Task: estimate the r2SCAN+U result for monoclinic K4Cu3O2(BO3) (P21/m, #11).
Answer: bulk modulus B0 33 GPa

Task: estimate the r2SCAN meta-GGA result for monoclinic Na7BiMg2HgTeO12 (C2, #5).
Answer: bulk modulus B0 89 GPa

Q: What does r2SCAN meta-GGA give for corundum-type lutetium(III) sulfide?
A: The bulk modulus B0 is 82 GPa.

Task: estimate the r2SCAN+rVV10 result for tetragonal MgGa2SiAs4 (I-4, #82).
Answer: bulk modulus B0 70 GPa

Task: estimate the r2SCAN+U result for monoclinic copper(II) titanate (Cc, #9).
Answer: bulk modulus B0 174 GPa

Q: What does r2SCAN meta-GGA give for SiB2O5 (Pbam)?
A: The bulk modulus B0 is 272 GPa.

Q: What does r2SCAN+U give for CsTaW6SbO24(NO2) (P1)?
A: The bulk modulus B0 is 114 GPa.

Q: What does r2SCAN+rVV10 give for monoclinic Cs2MgSnTe4 (C2/c, #15)?
A: The bulk modulus B0 is 18 GPa.

Experimentally, WSe2 (P63/mmc) has a bulk modulus of 72 GPa.
Task: estimate the r2SCAN+rVV10 result for 2H-tungsten(IV) selenide (P63/mmc, #194).
Answer: bulk modulus B0 49 GPa

Q: What does r2SCAN meta-GGA give for tetragonal bismuth(III) arsenate (I41/amd, #141)?
A: The bulk modulus B0 is 122 GPa.

Q: What does r2SCAN+rVV10 give for Ti2AlO (P63/mmc)?
A: The bulk modulus B0 is 171 GPa.

Task: estimate the r2SCAN meta-GGA result for Cu2PdTe3 (P63/mmc).
Answer: bulk modulus B0 86 GPa